| Crystal | Space group | System | Method | Result |
|---|---|---|---|---|
| Zn₂STe | R3m | under uniaxial strain of -1.5% in the [0001] direction | Stillinger-Weber (force field) | energy difference ΔE with respect to the unstrained lattice 1.666 meV/atom; uniaxial stress (tension positive) -1.456 GPa |
| C15 LaPt₂ | Fd3̄m | - | DFT-PBEsol | bulk modulus B 166 GPa |
| HfWVC₃ | P3m1 | - | DFT-PBEsol | formation energy from the elements -0.5 eV/atom |
| Li₂AgAl | F4̄3m | keeping the Li₂AgIn lattice | DFT (LDA) | average DOS within approximately ±0.2 eV of the Fermi level 0.340 states/eV per atom; mean Fermi velocity ⟨vF⟩ 9.667 10⁵ m/s |